Q: What does r2SCAN+SOC give for intermetallic Ti₄WPd₃ [P4/mmm]?
A: The DOS near EF (about ±0.2 eV) is 1.101 states/eV per atom.

Q: What does PBEsol give for intermetallic Cu₂Zn₃ [P3̄m1] (on the lattice of Cu2Al3)?
A: The DOS near EF (about ±0.2 eV) is 0.355 states/eV per atom, the direction-averaged Drude plasma frequency is 8.321 eV, the Drude ħω_p (ab-plane component) is 8.429 eV, the intraband plasma energy for polarisation parallel to the c axis is 8.099 eV, the mean ρ0 × λ over crystal directions is 7.633 10⁻¹⁶ Ω m² and the ρ0λ within the basal plane is 7.632 10⁻¹⁶ Ω m².

Task: estimate the r2SCAN+SOC result for VMoIrAu [Pmmm] (on the lattice of VMoIrRh).
Answer: DOS near EF (about ±0.2 eV) 0.650 states/eV per atom and mean carrier speed at the Fermi energy 3.849 10⁵ m/s

Task: estimate the LAK result for Ge₇C [Amm2].
Answer: DOS near EF (about ±0.2 eV) 0.080 states/eV per atom

Q: What does PBEsol give for Co3Rh [Pm-3m] (on the lattice of Ir3Rh)?
A: The DOS near EF (about ±0.2 eV) is 1.414 states/eV per atom, the mean carrier speed at the Fermi energy is 2.843 10⁵ m/s, the spin polarization ratio near the Fermi energy is -67.40 % and the maximum atom-resolved spin moment is 2.003 Bohr magnetons.

Task: estimate the rSCAN result for Ru (-1.5% uniaxial strain along [11-20]).
Answer: DOS near EF (about ±0.2 eV) 0.766 states/eV per atom and mean carrier speed at the Fermi energy 6.838 10⁵ m/s

Q: What does rev-vdW-DF2 give for BaSrPdSi (barium strontium palladium silicide) [R3m]?
A: The DOS near EF (about ±0.2 eV) is 0.711 states/eV per atom.

Task: estimate the HSE06 result for intermetallic Ru₂NiAl₃ [P3̄m1] (at 5 GPa).
Answer: DOS near EF (about ±0.2 eV) 0.177 states/eV per atom

Q: What does r2SCAN-L give for intermetallic AgZr₂Au₃ [P4/mmm]?
A: The DOS near EF (about ±0.2 eV) is 0.924 states/eV per atom.

Task: estimate the OFR2 result for Ti2RuNiAl2 [P-6m2].
Answer: DOS near EF (about ±0.2 eV) 0.737 states/eV per atom

Q: What does r2SCAN give for MnPt8 [I4/mmm]?
A: The DOS near EF (about ±0.2 eV) is 0.938 states/eV per atom, the spin polarization ratio near the Fermi energy is 14.31 % and the maximum atom-resolved spin moment is 4.126 Bohr magnetons.

Task: estimate the r2SCAN+SOC result for BaPdCuSi [R3m].
Answer: DOS near EF (about ±0.2 eV) 0.401 states/eV per atom and mean carrier speed at the Fermi energy 6.414 10⁵ m/s

Q: What does SCAN give for TiC (titanium carbide) [P6̄m2]?
A: The DOS near EF (about ±0.2 eV) is 0.181 states/eV per atom.

Task: estimate the r2SCAN result for intermetallic Zr₄RuCu [P4/mmm].
Answer: DOS near EF (about ±0.2 eV) 0.677 states/eV per atom, direction-averaged Drude plasma frequency 4.030 eV, Drude ħω_p (ab-plane component) 4.548 eV, intraband plasma energy for polarisation parallel to the c axis 2.710 eV, mean ρ0 × λ over crystal directions 13.96 10⁻¹⁶ Ω m² and ρ0λ within the basal plane 10.85 10⁻¹⁶ Ω m²

Q: What does optB86b-vdW give for intermetallic LaHfNi₂ [Amm2]?
A: The DOS near EF (about ±0.2 eV) is 0.804 states/eV per atom and the mean carrier speed at the Fermi energy is 3.364 10⁵ m/s.

Q: What does PBEsol give for intermetallic TaWMo₄ [Cmmm] (-3% biaxial strain in the (010) plane, other dimensions held)?
A: The DOS near EF (about ±0.2 eV) is 0.475 states/eV per atom, the energy difference ΔE with respect to the unstrained lattice is 63.47 meV/atom and the average in-plane stress (σxx + σyy)/2 (tensile > 0) is -23.01 GPa.